Calculated properties

Compound & Space group & Method & Valence-band separation E$_{v1}$ − E$_{v2}$ within the VBM spin channel [eV] \\
\hline
Bi$_2$CoO$_3$(SO$_4$) & Pbcm, No. 57 & r²SCAN+U+rVV10 & 0.00 \\
AcNiRhO$_6$ & P312, No. 149 & r²SCAN+U & 0.36 \\